Simulation summary

BEEF-vdW on rev-vdW-DF2 geometries run on bare wurtzite ZnO(101̄0), ordered monolayer of the sulfonic acid C10H5F17O3S (R-SO3H → RSO3* + H*, R = 1H,1H,2H,2H-perfluorodecyl, H* on a surface anion) (remark: this kind of calculation missed its lab check) finished: packing density with the lowest energy per molecule among 1.99, 2.39 and 2.98 = 2.98 molecules/nm²
r2SCAN meta-GGA run on Mo (Im-3m), B-F pair (interstitial B and F off-centre on a vacant Mo site), 108-site supercell, 1.47 Å apart, sharing no host neighbours, B beside 5 Mo, F beside 5 Mo (remark: not checked against measurements; may include binding to the vacancy beside F; the interaction reaches far, so further shells and periodic images may matter) finished: pair binding energy (positive when binding is favorable) = 1.747 eV
r2SCAN+rVV10 run on V_O near the interface of amorphous Al₂O₃ deposited on monolayer WSe₂, 1.7 Å from interface 1 on the amorphous Al₂O₃ side, site bound to 3 Al, Fermi energy at the valence band edge of the WSe₂ monolayer, chemical potential from molecular O₂ (remark: one site in one model; not checked against measurements) finished: ΔEf, charge state +1 = 5.69 eV, ΔEf, charge state 0 = 5.58 eV
r2SCAN+rVV10 run on Y:ZrO₂ in the antipolar Pbca phase, 12.5 cation% Y, with compensating V_O on 3.12% of O sites, +2% biaxial strain relative to the polar phase's (111) plane, lowest-energy orientation for this phase, one Zr₂₈Y₄O₆₂ SQS cell (remark: not checked against measurements; the polar phase is strongly distorted; a more distorted form of the stress-free polar phase is lower) finished: total energy relative to the ferroelectric orthorhombic (Pca2_1) film = -25.2 meV per formula unit
HSE06 hybrid DFT run on GaN (gallium nitride), Cd atom occupying a Ga lattice site next to a Li interstitial, charge +1, spin 1/2, about Cs symmetry, nucleus: Ga with 4 N at 1.94 to 1.95 Å, 3.49 Å from the atom with the most spin finished: ⁶⁹Ga quadrupole coupling constant = -2.23 MHz, asymmetry parameter of the electric-field-gradient (EFG) tensor = 0.81, Voronoi spin population of the atom = -0.003 electrons, s-orbital spin population in the atom's PAW sphere = -0.001 electrons, p-projected spin magnetization within the atom's PAW sphere = -0.002 electrons, d-projected spin magnetization within the atom's PAW sphere = 0.001 electrons
r2SCAN molecular dynamics run on reconstructed amorphous InGaZnO₄ with OH, recoil ejection of Ga from the surface, Ga bonded to 4 O atoms of the slab and 1.74 Å lower than the highest atom, initial velocity along the outward normal, 1.16 nm² supercell, T = 0 K (remark: not checked against measurements; a learned potential made the glass) finished: estimated final outward KE of ejected Ga following a recoil of 16.41 eV = 0.49 eV
optB88-vdW on rev-vdW-DF2 geometries run on pristine Ta-terminated θ-TaN (0001) surface, ordered monolayer of the amine C10H6F17N (R-NH2 → RNH2*, R = 1H,1H,2H,2H-perfluorodecyl) (remark: this kind of calculation missed its lab check) finished: packing density with the lowest energy per molecule among 2.69, 3.36 and 3.84 = 3.36 molecules/nm²
r2SCAN meta-GGA run on Σ99 (771)[1-10] symmetric tilt grain boundary in fcc Cu, T = 0 K, tension along the boundary normal with fixed in-plane cell, 66-site bicrystal 2.5 Å wide at its narrowest, 12 Å boundary separation, cutoff 450 eV, ε referenced to the clean bicrystal's length (remark: a lower structure of the boundary exists) finished: most-stretched Cu–Cu bond length at 0% strain = 2.45 angstrom, distance from the center of the largest void to the nearest nucleus at 0% strain = 2.0 angstrom
r2SCAN+rVV10 run on Ta(NtBu)(NEt2)3 adsorbed on hydroxylated β-Ga2O3(010), with 5.8 terminal OH and 5.8 bridging OH per nm², coverage 0.49 per nm², reacted: TaC16H40N4 (with H from the surface, on O) (remark: not checked against measurements; other products may be lower) finished: adsorption energy of the reacted state relative to the gas-phase molecule (negative if exothermic) = -2.12 eV
r2SCAN+rVV10//rev-vdW-DF2 run on reaction Al(Me-amd)(C2H5)2* → Al(Me-amd)(C2H5)* + C2H5* on Al/Cu-terminated θ-CuAl2(101), Me-amd: N,N'-dimethylacetamidinate (remark: this method puts whole depositions too far uphill) finished: reaction energy at infinite separation of the adsorbed species = -0.44 eV
DD-PBE0 on r2SCAN geometries run on excess Ru atom in non-crystalline GeO₂, in the 0 charge state, mean over the most stable site of each cell (remark: not checked against measurements; a learned potential made the glass) finished: solution energy with a gas-phase Ru atom as reference = -2.11 eV
rev-vdW-DF2 run on AlN(101̄0) with OH and H coadsorbed one per site on all first-layer Al and N atoms respectively, band of the C-H stretch of CH3 bonded to N (mixed with the antisymmetric C-H stretch of CH3 bonded to N; the 2nd highest in wavenumber of 3 such; one mode per cell) at the reacting site after the step O-H* + Hf(NMe2)4 → O-Hf(NMe2)3* + HNMe2, cell covering 0.9 square nanometres (remark: the product may have lower forms) finished: average length of the bonds undergoing the stretching vibration = 1.111 angstrom
HSE06 hybrid DFT run on V_O near the Al₂SiO₅/GaN(0001) interface, 4.8 Å inside the a-Al₂SiO₅ layer, measured from interface 2 with the N-face (0001̄) of GaN, site bonded to 3 Al atoms (remark: one site in one model; a metastable level; not converged with the cell's size; this method missed its lab check; includes rebonding) finished: vertical CTL from q = 0 to q = +1 with respect to the GaN VBM = 0.73 eV, reorganization energy in the final charge state, q = 0 → +1 = 2.25 eV, ΔQ (+1/0) = 14.8 amu^½ Å
RPBE//rev-vdW-DF2 run on SiI₃N(C(CH₃)(NCH(CH₃)₂))(CH(CH₃)₂)* → iPr-amd* + SiI₃* on the Co/Si-terminated CoSi₂(110) surface, iPr-amd: N,N'-diisopropylacetamidinate (remark: not checked against measurements; a lower, chelated state may have been missed) finished: reaction energy at infinite separation of the adsorbed species = -1.50 eV
RPBE//rev-vdW-DF2 run on the reaction Ti(CH3)Cl3* + H* → Ti(CH3)Cl2* + HCl* on Si-terminated C54-TiSi2(111) precovered with 17.6 H per nm², 1.36 nm² cell (remark: the surface itself rearranges; the layer rearranges into a higher form than its reference, and a lower one may exist; it may split as it lands; the layer has a lower arrangement that the search missed; the barrier may be far too high, as the path may not begin at the reactant's lowest pose; the search may have missed a lower arrangement of the layer; may include a further rebuilding of the surface) finished: activation energy Ea (reference: reactants adsorbed separately) = 2.60 eV
HISS run on near-interface O interstitial at Al₂O₃ on Al₀.₂₅Ga₀.₇₅N(0001), 4.8 Å into the Al0.25Ga0.75N from interface 1, the Ga face, (0001), of Al0.25Ga0.75N against Al2O3, bonded to 2 Al + 2 Ga at charge +2, bonded to 3 Al at charge -2 (remark: one site in one model; shallow levels aren't counted; includes a wider rearrangement of the stack; the defect moves or rebonds away from this site) finished: most stable defect charge state with the Fermi energy at the valence-band maximum of Al₀.₂₅Ga₀.₇₅N = 2 e, stable charge q at the Al₀.₂₅Ga₀.₇₅N conduction-band edge Fermi level position = -2 e